{"formula": "Pd4Sr2Ge3P", "sg": "#115", "xc": "r2SCAN meta-GGA", "unscreened free-electron (Drude) plasma energy [eV]": 4.49, "unscreened plasma energy (minimum over polarisation directions) [eV]": 2.57, "ħω of the lowest plasmon [eV]": 12.44, "plasmonic figure of merit −ε′/ε″ at 633 nm": 0.87, "percentage of solar radiation absorbed by an opaque slab [%]": 36, "VLT (10 nm film) [%]": 42}
{"formula": "FeY2B10", "sg": "#55", "xc": "r2SCAN meta-GGA", "unscreened free-electron (Drude) plasma energy [eV]": 2.47, "unscreened plasma energy (minimum over polarisation directions) [eV]": 1.89, "ħω of the lowest plasmon [eV]": 20.41, "percentage of solar radiation absorbed by an opaque slab [%]": 61, "VLT (10 nm film) [%]": 34, "hyperbolic spectral bandwidth Δ(ħω) [eV]": 0.15}
{"formula": "AlMn5Ti4", "sg": "#123", "xc": "r2SCAN meta-GGA", "unscreened free-electron (Drude) plasma energy [eV]": 3.99, "unscreened plasma energy (minimum over polarisation directions) [eV]": 2.18, "ħω of the lowest plasmon [eV]": 17.62, "percentage of solar radiation absorbed by an opaque slab [%]": 43, "VLT (10 nm film) [%]": 29, "hyperbolic spectral bandwidth Δ(ħω) [eV]": 0.00}
{"formula": "Cu2Pd5Ca2Ge", "sg": "#127", "xc": "r2SCAN meta-GGA", "unscreened free-electron (Drude) plasma energy [eV]": 3.53, "unscreened plasma energy (minimum over polarisation directions) [eV]": 2.93, "ħω of the lowest plasmon [eV]": 10.40, "plasmonic figure of merit −ε′/ε″ at 633 nm": 0.11, "percentage of solar radiation absorbed by an opaque slab [%]": 43, "VLT (10 nm film) [%]": 26}
{"formula": "Zr3PdIn4", "sg": "P4/mmm", "xc": "r2SCAN meta-GGA", "unscreened free-electron (Drude) plasma energy [eV]": 4.22, "unscreened plasma energy (minimum over polarisation directions) [eV]": 3.59, "ħω of the lowest plasmon [eV]": 14.10, "percentage of solar radiation absorbed by an opaque slab [%]": 45, "VLT (10 nm film) [%]": 28, "hyperbolic spectral bandwidth Δ(ħω) [eV]": 0.00}
{"formula": "ZrY2As3", "sg": "#139", "xc": "r2SCAN meta-GGA", "unscreened free-electron (Drude) plasma energy [eV]": 4.13, "ħω of the lowest plasmon [eV]": 17.01, "percentage of solar radiation absorbed by an opaque slab [%]": 59, "VLT (10 nm film) [%]": 40, "hyperbolic spectral bandwidth Δ(ħω) [eV]": 0.00, "average imaginary part of the interband relative permittivity (800–2500 nm)": 6.0}
{"formula": "GaFe3C", "sg": "#166", "xc": "r2SCAN meta-GGA", "unscreened free-electron (Drude) plasma energy [eV]": 1.92, "ħω of the lowest plasmon [eV]": 16.90, "percentage of solar radiation absorbed by an opaque slab [%]": 51, "VLT (10 nm film) [%]": 30, "hyperbolic spectral bandwidth Δ(ħω) [eV]": 0.00, "average imaginary part of the interband relative permittivity (800–2500 nm)": 29}
{"formula": "GaCu2LaSi", "sg": "#129", "xc": "r2SCAN meta-GGA", "unscreened free-electron (Drude) plasma energy [eV]": 5.15, "unscreened plasma energy (minimum over polarisation directions) [eV]": 4.64, "ħω of the lowest plasmon [eV]": 14.22, "plasmonic figure of merit −ε′/ε″ at 633 nm": 0.07, "percentage of solar radiation absorbed by an opaque slab [%]": 42, "VLT (10 nm film) [%]": 32}
{"formula": "Ga4ZrY", "sg": "#119", "xc": "r2SCAN meta-GGA", "unscreened free-electron (Drude) plasma energy [eV]": 3.64, "unscreened plasma energy (minimum over polarisation directions) [eV]": 2.84, "ħω of the lowest plasmon [eV]": 14.77, "percentage of solar radiation absorbed by an opaque slab [%]": 49, "VLT (10 nm film) [%]": 24, "hyperbolic spectral bandwidth Δ(ħω) [eV]": 0.00}
{"formula": "ZnPtIrV", "sg": "#99", "xc": "r2SCAN meta-GGA", "unscreened free-electron (Drude) plasma energy [eV]": 4.24, "unscreened plasma energy (minimum over polarisation directions) [eV]": 3.35, "ħω of the lowest plasmon [eV]": 12.73, "plasmonic figure of merit −ε′/ε″ at 633 nm": 0.14, "percentage of solar radiation absorbed by an opaque slab [%]": 37, "VLT (10 nm film) [%]": 16}
{"formula": "La12ScAl3", "sg": "P4/mmm", "xc": "r2SCAN meta-GGA", "unscreened free-electron (Drude) plasma energy [eV]": 2.98, "unscreened plasma energy (minimum over polarisation directions) [eV]": 2.77, "ħω of the lowest plasmon [eV]": 10.27, "plasmonic figure of merit −ε′/ε″ at 633 nm": 0.57, "percentage of solar radiation absorbed by an opaque slab [%]": 30, "VLT (10 nm film) [%]": 19}
{"formula": "AlGaPt2La", "sg": "#129", "xc": "r2SCAN meta-GGA", "unscreened free-electron (Drude) plasma energy [eV]": 4.67, "unscreened plasma energy (minimum over polarisation directions) [eV]": 2.53, "plasmonic figure of merit −ε′/ε″ at 633 nm": 0.55, "percentage of solar radiation absorbed by an opaque slab [%]": 37, "VLT (10 nm film) [%]": 35, "average imaginary part of the interband relative permittivity (800–2500 nm)": 36}
{"formula": "Ti3HfN2", "sg": "#38", "xc": "r2SCAN meta-GGA", "unscreened free-electron (Drude) plasma energy [eV]": 3.79, "unscreened plasma energy (minimum over polarisation directions) [eV]": 2.84, "ħω of the lowest plasmon [eV]": 14.40, "percentage of solar radiation absorbed by an opaque slab [%]": 48, "VLT (10 nm film) [%]": 25, "hyperbolic spectral bandwidth Δ(ħω) [eV]": 0.00}
{"formula": "Nb6IrAu", "sg": "Pm-3", "xc": "r2SCAN meta-GGA", "unscreened free-electron (Drude) plasma energy [eV]": 3.07, "ħω of the lowest plasmon [eV]": 15.69, "plasmonic figure of merit −ε′/ε″ at 633 nm": 0.27, "percentage of solar radiation absorbed by an opaque slab [%]": 32, "VLT (10 nm film) [%]": 12, "average imaginary part of the interband relative permittivity (800–2500 nm)": 69}
{"formula": "Zn6NiZr2", "sg": "#164", "xc": "r2SCAN meta-GGA", "unscreened free-electron (Drude) plasma energy [eV]": 3.46, "unscreened plasma energy (minimum over polarisation directions) [eV]": 3.18, "ħω of the lowest plasmon [eV]": 13.87, "plasmonic figure of merit −ε′/ε″ at 633 nm": 0.06, "percentage of solar radiation absorbed by an opaque slab [%]": 39, "VLT (10 nm film) [%]": 23}
{"formula": "Pt4Co5", "sg": "#139", "xc": "r2SCAN meta-GGA", "unscreened free-electron (Drude) plasma energy [eV]": 5.33, "plasmonic figure of merit −ε′/ε″ at 633 nm": 0.45, "percentage of solar radiation absorbed by an opaque slab [%]": 30, "VLT (10 nm film) [%]": 17, "hyperbolic spectral bandwidth Δ(ħω) [eV]": 0.00, "average imaginary part of the interband relative permittivity (800–2500 nm)": 59}
{"formula": "Sn8In3Sr3", "sg": "#71", "xc": "r2SCAN meta-GGA", "unscreened free-electron (Drude) plasma energy [eV]": 4.13, "unscreened plasma energy (minimum over polarisation directions) [eV]": 3.33, "ħω of the lowest plasmon [eV]": 11.75, "plasmonic figure of merit −ε′/ε″ at 633 nm": 0.48, "percentage of solar radiation absorbed by an opaque slab [%]": 30, "VLT (10 nm film) [%]": 18}
{"formula": "Ru3NiAs8", "sg": "#10", "xc": "r2SCAN meta-GGA", "unscreened free-electron (Drude) plasma energy [eV]": 2.44, "unscreened plasma energy (minimum over polarisation directions) [eV]": 1.63, "ħω of the lowest plasmon [eV]": 21.45, "percentage of solar radiation absorbed by an opaque slab [%]": 55, "VLT (10 nm film) [%]": 24, "hyperbolic spectral bandwidth Δ(ħω) [eV]": 0.00}
{"formula": "ZnIrHf2", "sg": "#123", "xc": "r2SCAN meta-GGA", "unscreened free-electron (Drude) plasma energy [eV]": 4.59, "unscreened plasma energy (minimum over polarisation directions) [eV]": 3.50, "ħω of the lowest plasmon [eV]": 13.37, "percentage of solar radiation absorbed by an opaque slab [%]": 43, "VLT (10 nm film) [%]": 23, "hyperbolic spectral bandwidth Δ(ħω) [eV]": 0.00}
{"formula": "CuRhHf2", "sg": "#123", "xc": "r2SCAN meta-GGA", "unscreened free-electron (Drude) plasma energy [eV]": 5.20, "unscreened plasma energy (minimum over polarisation directions) [eV]": 4.35, "ħω of the lowest plasmon [eV]": 13.48, "plasmonic figure of merit −ε′/ε″ at 633 nm": 0.41, "percentage of solar radiation absorbed by an opaque slab [%]": 41, "VLT (10 nm film) [%]": 35}
{"formula": "Ga4Cu3RuCa2", "sg": "#115", "xc": "r2SCAN meta-GGA", "unscreened free-electron (Drude) plasma energy [eV]": 4.64, "unscreened plasma energy (minimum over polarisation directions) [eV]": 3.09, "ħω of the lowest plasmon [eV]": 13.90, "plasmonic figure of merit −ε′/ε″ at 633 nm": 0.66, "percentage of solar radiation absorbed by an opaque slab [%]": 33, "VLT (10 nm film) [%]": 27}
{"formula": "GaPtPdMg", "sg": "#216", "xc": "r2SCAN meta-GGA", "unscreened free-electron (Drude) plasma energy [eV]": 7.56, "ħω of the lowest plasmon [eV]": 16.49, "plasmonic figure of merit −ε′/ε″ at 633 nm": 1.4, "percentage of solar radiation absorbed by an opaque slab [%]": 27, "VLT (10 nm film) [%]": 53, "average imaginary part of the interband relative permittivity (800–2500 nm)": 15}
{"formula": "La3IrNSe", "sg": "P21/m", "xc": "r2SCAN+rVV10", "unscreened free-electron (Drude) plasma energy [eV]": 2.16, "unscreened plasma energy (minimum over polarisation directions) [eV]": 1.76, "ħω of the lowest plasmon [eV]": 12.26, "percentage of solar radiation absorbed by an opaque slab [%]": 69, "VLT (10 nm film) [%]": 52, "hyperbolic spectral bandwidth Δ(ħω) [eV]": 0.00}
{"formula": "SnInCaSr", "sg": "#216", "xc": "r2SCAN meta-GGA", "unscreened free-electron (Drude) plasma energy [eV]": 5.75, "ħω of the lowest plasmon [eV]": 11.12, "plasmonic figure of merit −ε′/ε″ at 633 nm": 0.87, "percentage of solar radiation absorbed by an opaque slab [%]": 33, "VLT (10 nm film) [%]": 43, "average imaginary part of the interband relative permittivity (800–2500 nm)": 19}